First-principles data

crystal; symmetry; method; result
KO12PS2Sb2; P-1; r2SCAN meta-GGA; "elastic constant (C24) -3.0 GPa; elastic constant (C25) 2.6 GPa; elastic constant (C26) 5.4 GPa; elastic constant (C34) -6.0 GPa; elastic constant (C35) -4.2 GPa; elastic constant (C36) 0.2 GPa"
magnesium iron niobium oxide (MgFe2NbO6); P1; r2SCAN+U; "elastic constant (C11) 307 GPa; elastic constant (C12) 146 GPa; elastic constant (C13) 109 GPa; elastic constant (C22) 290 GPa; elastic constant (C23) 100 GPa; elastic constant (C33) 236 GPa"
Nb4CoNi intermetallic; I422; r2SCAN meta-GGA; "elastic constant (C11) 307 GPa; elastic constant (C12) 174 GPa; elastic constant (C13) 140 GPa; elastic constant (C33) 340 GPa; elastic constant (C44) 68.4 GPa; elastic constant (C66) 32.6 GPa"
strontium beryllium oxide (SrBe3O4); P-62c; r2SCAN meta-GGA; "elastic constant (C11) 312 GPa; elastic constant (C12) 100 GPa; elastic constant (C13) 50.8 GPa; elastic constant (C33) 307 GPa; elastic constant (C44) 53.6 GPa"
Ca2Ir2InGe3; Cm; r2SCAN meta-GGA; "elastic constant (C44) 73.7 GPa; elastic constant (C55) 41.2 GPa; elastic constant (C66) 34.2 GPa; elastic constant (C15) 2.3 GPa; elastic constant (C25) 2.5 GPa; elastic constant (C35) -1.0 GPa"
YPb2; Cmcm; r2SCAN meta-GGA; "elastic constant (C44) 29.3 GPa; elastic constant (C55) 52.7 GPa; elastic constant (C66) 29.2 GPa"
HfZrNi4 intermetallic; F-43m; r2SCAN meta-GGA; "elastic constant (C11) 295 GPa; elastic constant (C12) 134 GPa; elastic constant (C44) 92.2 GPa"
Y3Co3Zn intermetallic; Cmcm; r2SCAN meta-GGA; "elastic constant (C11) 146 GPa; elastic constant (C12) 56.9 GPa; elastic constant (C13) 57.6 GPa; elastic constant (C22) 111 GPa; elastic constant (C23) 71.7 GPa; elastic constant (C33) 123 GPa"
double perovskite CaIrO6Sr2; -; r2SCAN meta-GGA; "elastic constant (C11) 191 GPa; elastic constant (C12) 110 GPa; elastic constant (C13) 79.6 GPa; elastic constant (C22) 185 GPa; elastic constant (C23) 68.5 GPa; elastic constant (C33) 233 GPa"
strontium chromium fluoride (SrCrF5); C2/c; r2SCAN+U; elastic constant (C46) -12.7 GPa
ZnCr2VO6; P1; r2SCAN+U; "elastic constant (C44) 95.0 GPa; elastic constant (C55) 90.3 GPa; elastic constant (C66) 101 GPa; elastic constant (C14) -2.6 GPa; elastic constant (C15) -5.7 GPa; elastic constant (C16) -1.9 GPa"
Sc5PTe5; C2/m; r2SCAN+rVV10; "elastic constant (C11) 122 GPa; elastic constant (C12) 22.3 GPa; elastic constant (C13) 36.6 GPa; elastic constant (C22) 152 GPa; elastic constant (C23) 24.1 GPa; elastic constant (C33) 119 GPa"
Cu2InAlTe4; I-4; r2SCAN+rVV10; elastic constant (C16) 0.2 GPa
Ta2Mo9 intermetallic; C2/m; r2SCAN meta-GGA; "elastic constant (C11) 462 GPa; elastic constant (C12) 156 GPa; elastic constant (C13) 166 GPa; elastic constant (C22) 472 GPa; elastic constant (C23) 158 GPa; elastic constant (C33) 463 GPa"
indium monofluoride (InF); P4/nmm; r2SCAN+rVV10; "elastic constant (C11) 36.6 GPa; elastic constant (C12) 28.1 GPa; elastic constant (C13) 6.6 GPa; elastic constant (C33) 30.8 GPa; elastic constant (C44) 24.7 GPa; elastic constant (C66) 31.2 GPa"
RhPtZnGa intermetallic; Pmmm; r2SCAN meta-GGA; "elastic constant (C11) 241 GPa; elastic constant (C12) 179 GPa; elastic constant (C13) 175 GPa; elastic constant (C22) 304 GPa; elastic constant (C23) 140 GPa; elastic constant (C33) 293 GPa"